Compound	Space group	Functional	Result
Ni6Ge2Si	P-62m, No. 189	DFT (r2SCAN)	G-modulus 54 GPa; elastic modulus (E) 147 GPa
LiVPO4	Cmcm, No. 63	PBE+U	calculated energy gap 3.20 eV